Calculated properties

At the a fit to the RPA's screening (on r2SCAN's bands) level, Sc2O3 (space group R-3c) shows an inverse range of the screening of 1.46 Å⁻¹.
According to r2SCAN meta-GGA, Ba2Mg3H10 (space group C2/m) has a lattice thermal conductivity in its best direction at 300 K by the Boltzmann equation in r2SCAN of 5.36 W/(m K).